First-principles data

barium nickel silicide (Ba2Ni3Si5) (Ibam, orthorhombic) was studied in DFT-r2SCAN, where its plasma frequency equals 2.22 eV, its rms Fermi velocity equals 3.02 ×10⁵ m/s, its resistivity times mean free path equals 33.6 ×10⁻¹⁶ Ω m², its lowest plasma frequency equals 0.76 eV, its highest plasma frequency equals 3.10 eV and its resistivity times mean free path along best axis equals 17.5 ×10⁻¹⁶ Ω m².
Within r²SCAN+rVV10, C21H15NO8 (P1) is found to have an electron mass (at 23° from [1−11]) of 5.1 m_e, an electron mass (at 21° from b) of 14 m_e and an electron mass (at 19° from the normal to the ab plane) of 26 m_e.
Within DFT-r2SCAN, palladium indium arsenide (Pd8In2As) (P4/mmm, tetragonal) is found to have an absorption of a small sphere in water (400 to 700 nm) of 17 μm²/μm³ and an absorption of a small sphere in water (700 to 1350 nm) of 3.3 μm²/μm³.
indium gallium iodide (In2GaI8) (C2/m, monoclinic) was studied in DFT-HSE06, where its computed least direct gap equals 0.77 eV and its computed band gap with spin-orbit coupling equals 0.61 eV.
MnHfSb2O8 (Cmmm) was studied in DFT-HSE06, where its computed least direct gap equals 1.88 eV and its computed band gap with spin-orbit coupling equals 1.76 eV.
hafnium zirconium copper germanide (HfZrCu2Ge4) (P4mm, tetragonal) was studied in DFT-r2SCAN, where its absorption of a small sphere in water (400 to 700 nm) equals 13 μm²/μm³ and its absorption of a small sphere in water (700 to 1350 nm) equals 4.9 μm²/μm³.
Rb5ErMo4O16 (P2/c) was studied in r²SCAN shifted to the HSE06 gap, where its refractive index at 589 nm (at 51° from c) equals 1.84, its refractive index at 589 nm (at 28° from a) equals 1.85 and its refractive index at 589 nm (along b) equals 1.86.
X1-neodymium oxyorthosilicate was studied in DFT-r2SCAN, where its mean electron effective mass equals 1.50 electron masses.
Cd2MnSbO6 (C2/m, monoclinic) was studied in r²SCAN+U shifted to the HSE06 gap, where its refractive index at long wavelengths equals 2.12, its electronic permittivity equals 4.48, its refractive index at 589 nm equals 2.19, its birefringence at long wavelengths equals 0.170, its birefringence at 589 nm equals 0.207 and its Abbe number equals 17.
Within DFT-r2SCAN, vanadium copper silicide (VCuSi2) (P4/nmm, tetragonal) is found to have a unscreened plasma energy of free electrons of 1.60 eV, a least unscreened plasma energy over polarisations of 1.47 eV, a lowest plasmon of 20.26 eV, a sunlight absorbed by an opaque piece of 47 %, a daylight through a 10 nm film of 18 % and a width of hyperbolic range of 0.00 eV.
Within r²SCAN+rVV10, C15H14F3N3O3 (P-1, triclinic) is found to have an electron mass (along a) of 3.1 m_e.
Within DFT-r2SCAN, gadolinium copper silicide (GdCuSi) (P6_3/mmc, hexagonal) is found to have a width of hyperbolic range of 0.00 eV and a mean interband ε2 from 800 to 2500 nm of 29.
Ni3Cu intermetallic (P-6m2, hexagonal) was studied in DFT-r2SCAN, where its states at the Fermi level equals 0.79 per eV per atom.
Y3Pt4Ga4 intermetallic (Immm, orthorhombic) was studied in DFT-r2SCAN, where its volume equals 18.9 Å³ per atom.
Within DFT-r2SCAN, Ca3Ag4Au4 intermetallic (Immm, orthorhombic) is found to have a reflectance (450 nm) of 62 %, a reflectance (550 nm) of 67 %, a reflectance (633 nm) of 71 % and a reflectance (650 nm) of 71 %.
Within DFT-r2SCAN, RuIr6Zn intermetallic (P4/mmm, tetragonal) is found to have a field gradient Vzz (Ru) of -0.94 ×10²¹ V/m², a field gradient's asymmetry (Ru) of 0.00, a quadrupole coupling size (Ru) of 10.5 MHz, a highest NQR line (Ru) of 3.14 MHz, a field gradient Vzz (Zn) of 1.32 ×10²¹ V/m² and a field gradient's asymmetry (Zn) of 0.00.